Q: What does r2SCAN meta-GGA give for the (011) surface of Be5Ge2Si3N10 [C222]?
A: The surface energy per unit area is 2.5 J m⁻².

Q: What does r2SCAN meta-GGA give for the (331) cubic HgPb3 surface [Pm-3m, No. 221]?
A: The surface energy per unit area is 0.4 J m⁻².

Q: What does r2SCAN meta-GGA give for the (201) surface of PbSm2ZrO7 [P4122] (remark: may be polar)?
A: The surface energy per unit area is 1.2 J m⁻².

Q: What does r2SCAN meta-GGA give for the (120) surface of orthorhombic CoTe2 [Pnnm]?
A: The surface energy per unit area is 0.4 J m⁻².

Q: What does r2SCAN+rVV10 give for the (011) monoclinic Sr2CaWO6 surface [P21/c, No. 14] (remark: perhaps lowered by a distortion)?
A: The surface energy per unit area is 1.4 J m⁻².

Q: What does r2SCAN meta-GGA give for the (100) orthorhombic Sc5AgIn2 surface [Cmmm, No. 65]?
A: The surface energy per unit area is 1.2 J m⁻².

Task: estimate the r2SCAN meta-GGA result for the (100) monoclinic Sc5Rh2 surface [C2/c, No. 15].
Answer: surface energy per unit area 1.4 J m⁻²

Q: What does r2SCAN meta-GGA give for the (0001) hexagonal-diamond germanium surface?
A: The surface energy per unit area is 1.4 J m⁻².
As measured, Ge (Fd-3m) has a surface energy of 1.06 J/m² ({111} implied).

Task: estimate the r2SCAN+rVV10 result for the (01-1) surface of TaNbO5 [P-1].
Answer: surface energy per unit area 1.4 J m⁻²

Q: What does r2SCAN+rVV10 give for the (11-1) monoclinic Cs2NH2 surface [C2, No. 5] (remark: perhaps lowered by a distortion)?
A: The surface energy per unit area is 0.1 J m⁻².

Q: What does r2SCAN meta-GGA give for the (111) orthorhombic Zn3Ge2Se4S3 surface [C2221, No. 20] (remark: may be polar)?
A: The surface energy per unit area is 0.5 J m⁻².

Q: What does r2SCAN meta-GGA give for the (110) cubic Fe2RuRh3Sn2 surface [Pn-3m, No. 224]?
A: The surface energy per unit area is 1.5 J m⁻².

Task: estimate the r2SCAN meta-GGA result for the (20-25) surface of CaY7Ag2GeSi6As3 [R3m].
Answer: surface energy per unit area 0.9 J m⁻²

Q: What does r2SCAN meta-GGA give for the (100) surface of Hf2SiN4 [Fd-3m]?
A: The surface energy per unit area is 1.5 J m⁻².

Task: estimate the r2SCAN meta-GGA result for the (201) monoclinic MgHfNb6O11 surface [P21/m, No. 11].
Answer: surface energy per unit area 1.4 J m⁻²

Q: What does r2SCAN meta-GGA give for the (1-10) surface of CoNi7Si8 [P-1] (no spin)?
A: The surface energy per unit area is 1.9 J m⁻².

Task: estimate the r2SCAN meta-GGA result for the (100) tetragonal AgHfSbSe4 surface [P4122, No. 91].
Answer: surface energy per unit area 0.3 J m⁻²

Task: estimate the r2SCAN+rVV10 result for the (110) surface of TlBaBiTeO6 [F-43m].
Answer: surface energy per unit area 0.8 J m⁻²

Task: estimate the r2SCAN meta-GGA result for the (110) surface of CdB2O4 [I-4].
Answer: surface energy per unit area 0.9 J m⁻²

Q: What does r2SCAN meta-GGA give for the (110) cubic ThCu4Cd surface [F-43m, No. 216]?
A: The surface energy per unit area is 1.5 J m⁻².

Task: estimate the r2SCAN meta-GGA result for the (010) orthorhombic Sr3Be2ZnSi3 surface [Cmcm, No. 63].
Answer: surface energy per unit area 0.9 J m⁻²

Task: estimate the r2SCAN meta-GGA result for the (2-1-11) trigonal Sc6Nb3C8 surface [P-31m, No. 162].
Answer: surface energy per unit area 1.5 J m⁻²

Q: What does r2SCAN meta-GGA give for the (111) orthorhombic BaIrAs2 surface [Cmcm, No. 63]?
A: The surface energy per unit area is 0.7 J m⁻².

Q: What does r2SCAN+rVV10 give for the (115) tetragonal TaTe surface [P4/nmm, No. 129] (remark: perhaps lowered by a distortion)?
A: The surface energy per unit area is 0.3 J m⁻².